Simulation summary

Calculations on dissolved Cu in Nb4N3 [I4/mmm] (rich limits set by the pure elements or spontaneous vacancies, ignoring other compounds) with r²SCAN (remark: this method missed its lab check) yield an equilibrium activation energy of diffusion by Nb vacancies, from its most stable site (Nb-rich) of 4.99 eV and an equilibrium activation energy of diffusion by Nb vacancies, from its most stable site (N-rich) of 3.36 eV.

Calculations on cobalt impurity atoms dissolved in NbN (niobium mononitride) [P-6m2] (rich limits set by the pure elements or spontaneous vacancies, ignoring other compounds) with optB86b-vdW on r2SCAN geometries (remark: the same calculation in r2SCAN missed its lab check) yield an equilibrium activation energy of diffusion by Nb vacancies, from its most stable site (Nb-rich) of 5.77 eV and an equilibrium activation energy of diffusion by Nb vacancies, from its most stable site (N-rich) of 3.09 eV.